Simulation summary

Task: estimate the HSE06 result for Br1 H1 N2 Sr4 in R-3m, no. 166.
Answer: conduction-band effective mass 0.76 m₀

Q: What does r²SCAN give for Ca4 S5 Se1 in Cm, no. 8 (remark: doubtful)?
A: The conduction-band effective mass is 0.38 m₀.

Task: estimate the PBEsol result for Ag2 Cu1 Te4 V1 in P-42m, no. 111 (remark: doubtful).
Answer: conduction-band effective mass 1.56 m₀

Task: estimate the PBEsol result for MgZnK2F6 in Fm-3m.
Answer: conduction-band effective mass 0.51 m₀

Q: What does SCAN give for Ca1 N1 Nb1 O2 in I4cm, no. 108 (remark: doubtful)?
A: The conduction-band effective mass is 0.60 m₀.

Task: estimate the PBEsol result for ScGa3InN5 in Imm2.
Answer: conduction-band effective mass 0.47 m₀

Q: What does HSE06 give for La1 Lu1 O6 Y2 in P3m1, no. 156 (remark: doubtful)?
A: The conduction-band effective mass is 1.37 m₀.

Task: estimate the GLLB-SC result for Cd2 S3 Se1 Zn2 in C2, no. 5.
Answer: conduction-band effective mass 0.16 m₀

Q: What does PBEsol give for MgCd3SeSTe2 in Pm?
A: The conduction-band effective mass is 0.09 m₀.

Task: estimate the HSE06 result for Cd3 S4 Sb2 Te2 in R-3m, no. 166.
Answer: conduction-band effective mass 0.35 m₀

Task: estimate the LDA result for Sc2 Se2 Te1 in Immm, no. 71 (remark: doubtful: the gap is so narrow that the bands may be inverted).
Answer: conduction-band effective mass 0.38 m₀

Task: estimate the PBEsol result for Ba3 Bi1 Ca3 H3 Sb2 in R32, no. 155.
Answer: conduction-band effective mass 0.29 m₀